Computed values

Formula & Space group & Functional & Result \\
\hline
niobium arsenide & P-6m2, #187 & DFT (PBEsol) & density of states within about 0.2 eV of the Fermi level 0.200 states/eV per atom; mean Fermi velocity 3.334 10⁵ m/s; shear modulus (Hill average) 107.1 GPa; Young's modulus (Hill average) 266.8 GPa; elastic constant C11 244.1 GPa; elastic constant C12 100.2 GPa \\
rock-salt yttrium arsenide & - & DFT (PBEsol) & density of states within about 0.2 eV of the Fermi level 0.118 states/eV per atom; Drude plasma energy (mean over directions) 2.561 eV; resistivity times mean free path, ρλ (mean over directions) 54.38 10⁻¹⁶ Ω m² \\
TiAlN2 & P4/mmm, #123 & DFT (r2SCAN) & density of states within about 0.2 eV of the Fermi level 0.260 states/eV per atom; mean Fermi velocity 6.557 10⁵ m/s \\
PbS & P42/mmc & DFT (PBEsol) & density of states within about 0.2 eV of the Fermi level 0.635 states/eV per atom; mean Fermi velocity 3.700 10⁵ m/s \\